Calculated properties

V_O + H + F complex near the a-SiO2/a-InGaZnO4 interface, 1.2 Å into the amorphous InGaZnO4 from interface 2 | HISS (remark: one site in one model; a metastable level in HSE06; the same calculation in HSE06 missed its lab check) | transition level above valence band of amorphous InGaZnO4 (+1/0): 2.37 eV
alpha-Al2O3 [R-3c], Ni(i) center, charge +1, spin 1/2, about Ci symmetry, nucleus: O with 4 Al at 1.88 to 2.05 Å and 1 Ni at 2.01 Å, 2.01 Å from the atom with the most spin, mean of 4 alike | PBEsol on HSE06 geometries | isotropic ¹⁷O hyperfine coupling a: -30.8 MHz | axial ¹⁷O hyperfine coupling b (A∥ = a + 2b): -8.42 MHz | quadrupole coupling eQVzz/h of ¹⁷O: 1.82 MHz | net spin on the atom (in its Voronoi cell): 0.043 electrons
fragmentation of adsorbed CH2OH into CH2 and OH adspecies on Al-terminated Ni2Al3(10-11) | RPBE//rev-vdW-DF2 | activation barrier from the adsorbed reactant: 0.57 eV
polar orthorhombic (Pca21) Hf0.5Zr0.5O2 with Y on 6.25% of the cation sites and Cl on 3.12% of the anion sites, stress-free, one quasi-random Hf15Zr15Y2O62Cl2 cell, single domain, axis 1 the long one and 3 along the polarization as counted from fluorite | r²SCAN (remark: not checked against measurements) | elastic constant C11: 340 GPa | elastic constant C22: 361 GPa | elastic constant C33: 358 GPa | elastic constant C23: 117 GPa | elastic constant C13: 93 GPa | elastic constant C12: 128 GPa
CH3CH(CH3)OH* dissociation into CH3CH(CH3)O* + H* on the Ru(0001) surface at an acac coverage of 2.5 nm⁻², 1.59 nm² cell, acac: acetylacetonate | rev-vdW-DF2 (remark: this method missed its lab check on clean surfaces' barriers; the barrier may be too high, as the path starts above the reactants' lowest state; the clean surface's cell may differ in width) | energy of the transition state less that on the clean surface, both relative to the gas: 0.25 eV
F diffusion along the Mo(110)/Ti-terminated TiN(111) coincidence interface, matched at 14:13 surface cells, rotated by 0.8°, TiN strained by 0.2% and -2.7% | RPBE (remark: the same calculation in r2SCAN missed its lab check; an idealized interface) | activation energy including any defect formation (along [-111]): 1.20 eV | activation energy including any defect formation (along [1-12]): 1.20 eV | activation energy in the easiest direction minus the bulk's: 0.49 eV | activation energy in the easiest direction minus the bulk's, plus the segregation energy: -2.09 eV
the reaction Rh(acac)3(g) + 3/2 chd(g) → Rh(s) + 3 Hacac(g) + 3/2 C6H6(g), Hacac: acetylacetone (enol), acac: acetylacetonate, chd: 1,3-cyclohexadiene | ωB97M-V with measured sublimation enthalpies (remark: this method missed its lab check) | reaction enthalpy at 298 K: -1.55 eV
monoclinic HfO2 [P21/c], Tc on Hf's site, charge -2, spin 1/2, about C1 symmetry, nucleus: Tc with 6 O at 2.07 to 2.33 Å, part of the defect and with the most spin | HSE06 | net spin on the atom (in its Voronoi cell): 0.877 electrons | net s spin on the atom (in its PAW sphere): 0.003 electrons | net p spin on the atom (in its PAW sphere): 0.001 electrons | net d spin on the atom (in its PAW sphere): 0.804 electrons | net f spin on the atom (in its PAW sphere): 0.001 electrons
OH-terminated amorphous SiO2 (4.1 OH nm⁻²), V atom (in ClOV; bonded to O and Cl, and to 2 O of the surface) of the adsorbed product of the step O-H* + O-VOCl2* → (O)2VOCl* + HCl (earlier: VOCl3 binds at O-H and loses Cl as HCl), coverage 0.69 per nm² | r2SCAN+rVV10 (remark: one small patch, and a learned potential made the glass; the surface is metastable, as it has a lower form; the product may have lower forms) | bond length V-O: 1.57 Å | bond length V-Cl: 2.14 Å | shortest bond length V-O (to the surface): 1.75 Å | longest bond length V-O (to the surface): 1.78 Å | height above the adsorbate-free surface's top heavy atom: 0.5 Å
substitutional S on the Co sublattice at the B20 CoSi(001)/bcc Ta(110) coincidence interface, substituting for Co 0.5 Å from the interface plane, one solute atom per 1.15 nm², matched at 6:15 surface cells, rotated by 1°, Ta strained by 2.7% and -3.2% | r²SCAN (remark: not checked against measurements; an idealized interface, with no sites tried inside the Ta; r2SCAN probably overstates its magnetism; a lower, rearranged form isn't counted; the host has moments that may be an artifact; the interface was relaxed in a higher electronic state; the solute relaxes over 1 Å off that site) | segregation energy from a substitutional site in bulk CoSi (negative if bound): -4.01 eV
gas-phase dissociative ionization e⁻ + SbMe2(tBu) → SbMe2 + tBu⁺ + 2 e⁻ | B2GP-PLYP-D3(BJ)//ωB97X-D3(BJ) (remark: not checked against measurements) | thermochemical threshold energy at 0 K: 8.87 eV
bare GaN (10-10) substrate, O atom (in O4Ru; bonded to Ru, and to Ga of the surface) of reacted RuO4 (split into O3Ru (on Ga and N) and O (on Ga)), coverage 1.01 per nm² | r2SCAN+rVV10 (remark: other products may be lower) | bond length O-Ru: 1.80 Å | bond length O-Ga (to the surface): 1.98 Å | height above the adsorbate-free surface's top heavy atom: 1.6 Å
Ga2O3 in the amorphous phase, O atom (neighbours Ga at 1.85 Å (which has 4 O), Ga at 1.91 Å (5 O), Ga at 1.96 Å (5 O); 2.31 Å from the defect) at an O vacancy (charge +2; the missing O was bonded to 4 Ga; nearest metals Ga at 2.1 Å, Ga at 2.2 Å, Ga at 2.3 Å, Ga at 2.5 Å and Ga at 3.4 Å), 1 eV broadening, energy scale calibrated to ZnO's measured peak | r2SCAN with half a core hole (remark: not checked against measurements; a learned potential made the glass) | peak cross-section of the O K-edge absorption (1st of 4 peaks): 1.14 Mb | peak cross-section of the O K-edge absorption (2nd of 4 peaks): 0.96 Mb | peak cross-section of the O K-edge absorption (3rd of 4 peaks): 0.74 Mb | peak cross-section of the O K-edge absorption (4th of 4 peaks): 0.80 Mb
amorphous HfO2 between TiN(001) electrodes, Ti atom (bonded to 6 N at 2.08 to 2.22 Å; bonded to the added N; in the electrode's outer plane) at interstitial N (2.2 Å into the amorphous HfO2 from the electrode's outer plane) in a stack | PBEsol ΔSCF on r2SCAN geometries (remark: atoms' shifts narrowly missed their lab check; one small model of the interface; the stack has a lower, rebuilt form; includes a wider rearrangement of the stack) | core-level Ti 2p3/2 binding energy (from the Fermi level, calibrated to one measured line): 455.86 eV | core-level Ti 2p binding-energy shift (relative to the mean line inside the electrode without the defect): 0.24 eV | initial-state part of the Ti 2p shift (relative to the mean line inside the electrode without the defect): 0.26 eV | final-state (screening) part of the Ti 2p shift (relative to the mean line inside the electrode without the defect): -0.02 eV
clean Ni(111) surface, etch step SF6(g) → 3 F (each on 1 Ni) + SF3 (near the surface, with no covalent bond to it), where the SF3 is held as a cation (SF6 breaking its S-F bond), 0.83 nm² cell | r2SCAN+rVV10 (remark: not checked against measurements) | activation barrier (from the adsorbed state): 0.35 eV | transition-state energy (relative to the separated reactants): 0.06 eV | reverse barrier: 2.33 eV | overall barrier (largest rise from any state to a later one): 0.35 eV
In-Ga-Zn oxide (amorphous, 1:3:6 metal atomic ratio), O atom (bonded to 2 In and 1 Zn at 1.91 to 2.08 Å), defect-free, quenched sample 8 | LAK on r2SCAN geometries (remark: such values missed their lab check; a learned potential made the glass) | quadrupole coupling C_Q of ¹⁷O: 4.16 MHz